At the rev-vdW-DF2 level, Sn2Ge2SSeTe2 (space group Pm) shows an average volume per atom of 27 Å³ per atom.

According to PET-MAD-S 1.6 (machine-learned potential), Sn3Se2Te (space group I4/mmm) (-2% biaxial strain in the (100) plane) has an average volume per atom of 28 Å³ per atom.

According to PET-OMat-S (machine-learned potential), MoO9W2 (space group P-3m1) has an average volume per atom of 14 Å³ per atom.

According to DFT (PBEsol), Al4PAs3 (space group Amm2) has an average volume per atom of 22 Å³ per atom.

According to DFT (PBE), Ge3Ni4Si (space group Pm) (ε_[010] = +1%, uniaxial) has an average volume per atom of 13 Å³ per atom.

At the DFT (PBE) level, Hg4Te5Zn (space group I-4m2) (+2.25% equibiaxial strain in (110)) shows an average volume per atom of 36 Å³ per atom.

According to DFT (PBEsol), Al2FeMnPt4 (space group R-3m) has an average volume per atom of 14 Å³ per atom.

According to PET-OMat-S (machine-learned potential), BaSrZr2O6 (space group P4/mmm) has an average volume per atom of 15 Å³ per atom.